{"formula": "As incorporated in Si(001) at ε = +3% under Sb exposure with Δμ(Sb) = −0.7 eV", "xc": "DFT-r2SCAN", "excess surface free energy per unit area [J/m²]": 0.988, "threshold chemical potential for clearing [eV]": -1.14, "mean value of the surface stress [N/m]": 0.175, "phase-boundary distance [eV]": 0.38}
{"formula": "Si incorporated in Ge(001) at ε = −3% under Bi exposure with Δμ(Bi) = −0.52 eV", "xc": "r2SCAN", "excess surface free energy per unit area [J/m²]": 0.922, "mean value of the surface stress [N/m]": -0.793, "phase-boundary distance [eV]": 0.13, "ΔE_seg [eV]": 0.0970}
{"formula": "Sn incorporated in Ge(001) at ε = +1% under H exposure with Δμ(H) = 0 eV", "xc": "LDA", "excess surface free energy per unit area [J/m²]": 0.353, "mean value of the surface stress [N/m]": 0.305, "phase-boundary distance [eV]": 0.091, "ΔE_seg [eV]": -0.112}